Calculated properties

Within DFT (r2SCAN), Y10Ge3Se7 [C2/m] is found to have a 4d-projected electron count per Y site in the occupied bands of 2.0, a 4s-projected electron count per Ge site in the occupied bands of 1.3, an occupied Ge 4s band centre relative to EF of -8.65 eV, a 4p-projected electron count per Ge site in the occupied bands of 3.3, an occupied Ge 4p band centre relative to EF of -2.14 eV and a 4p-projected electron count per Se site in the occupied bands of 4.6.

Within DFT (r2SCAN), hafnium tetrafluoride (HfF₄) [C2/c, No. 15] is found to have a 5d-projected electron count per Hf site in the occupied bands of 1.4, an occupied Hf 5d band center relative to the valence band maximum of -3.46 eV, a 2p-projected electron count per F site in the occupied bands of 5.6 and an occupied F 2p band center relative to the valence band maximum of -1.99 eV.